Simulation summary

Formula; Space group; Method; Bulk elastic modulus [GPa]
rhombohedral Al7PBi2Sb4; R3m; PET-OMAD-S (machine-learned potential); 50